Crystal	Symmetry	System	Method	Result
BaRhCu2	#166	(11-20) face, film 6.4 angstroms in thickness	r2SCAN+SOC	density of states within about 0.2 eV of the Fermi energy 0.648 states/eV per atom
Rh4Co	#12	-	PBEsol+SOC	density of states within about 0.2 eV of the Fermi energy 1.350 states/eV per atom; maximum local spin moment 1.580 Bohr magnetons; maximum on-site orbital magnetic moment (absolute value) 0.077 Bohr magnetons